DFT results

formula	symmetry	case	functional	remark	result
β-InSe	-	strontium atom occupying an indium lattice site (Sr_In), 1 of 16 replaced	rev-vdW-DF2	-	length of lattice vector a 4.094 Å; lattice parameter c 16.98 Å; average of the 4 shortest interatomic distances from the doping site 3.001 Å; ΔV/V (per-atom volumes) 1.989 %
La8AgSn2	C2/m	-	DFT-PBEsol	-	lowest optical phonon frequency at Γ (imaginary shown as negative) 27.16 cm^-1
Ag1 Pd2 Sb1	-	(110) surface slab, approximately 9 Å thick, indexed in the unit cell of the ordered structure	DFT-HSE06	doubtful	DOS within ~0.2 eV of EF 0.383 states/eV per atom
As1 Ga5 N4	R3m, rhombohedral	phosphorus atom occupying a nitrogen lattice site (P_N) (site 2 of 4), 1 of 16 replaced	DFT-r2SCAN	-	substitutional energy 1.3 eV
Cl2 Fr4 O1	I4/mmm, tetragonal	-	HISS	-	me* 0.39 mₑ
C4 Fe1 K2 O4	Fddd, orthorhombic	neutral vacancy on the potassium sublattice (V_K), simulation box of 44 atoms	r2SCAN+rVV10	-	total magnetization of the cell 1 Bohr magnetons; largest local magnetic moment (spin contribution) 0.490 Bohr magnetons
Al2 Cs2 P2 S1(110) surface	C2/m, monoclinic	11.2-Å-thick slab	DFT-HSE06	-	theoretical direct gap Eg,dir 2.782 eV
Ag2 In1 Sc1	Fm-3m, cubic	neutral vacancy on the silver sublattice (V_Ag), simulation box of 64 atoms	r2SCAN+SOC	doubtful	DOS within ~0.4 eV of EF 0.434 states/eV per atom
Ba1 Cu1 F6	R-3m, rhombohedral	-	DFT (LDA)	doubtful: the run may have ended in a false, metastable or unconverged electronic or spin state	magnetization M 0.0 μB per atom
Fe1 S1 Se1	P21/c, monoclinic	phosphorus atom occupying a sulfur lattice site (P_S), 1 of 8 replaced	DFT-HSE06	-	theoretical widest band gap in the vicinity of the Fermi level 1.275 eV; theoretical occupied-unoccupied gap 1.275 eV; total magnetization of the cell 1 Bohr magnetons; largest local magnetic moment (spin contribution) 1.362 Bohr magnetons
Al4 Ga4 In4 N1 P11	Fmm2, orthorhombic	-	DFT-PBEsol	-	volume 21 Å³ per atom
Ag3 Au2 Zn6(001) surface	C2/m, monoclinic	10.0-Å-thick slab	PET-OMat-S (machine-learned potential)	-	surface energy σ 0.7 J m⁻²
Al3 As2 Ga1 P2	R3m, rhombohedral	neutral vacancy on the gallium sublattice (V_Ga), simulation box of 32 atoms	DFT-HSE06	doubtful: the moment doesn't fit the electron count, so bands are partly filled on this k-mesh	theoretical widest band gap in the vicinity of the Fermi level 1.115 eV; theoretical occupied-unoccupied gap 0.000 eV; total magnetization of the cell 1.5 Bohr magnetons; largest local magnetic moment (spin contribution) 0.312 Bohr magnetons
Cu2 Ga1 La2(101) surface	P4/mbm, tetragonal	7.0-Å-thick slab	DFT-HSE06	-	work function 2.8 eV
Br2 Li4 O1(100) surface	I4/mmm, tetragonal	5.8-Å-thick slab	rMS-RPBEl	doubtful: it includes the strain energy of another functional's geometry	surface energy σ 0.3 J m⁻²
Bi1 Ga2 Sn2(100) surface	P4/mbm, tetragonal	8.6-Å-thick slab	r2SCAN+SOC	-	surface energy σ 0.4 J m⁻²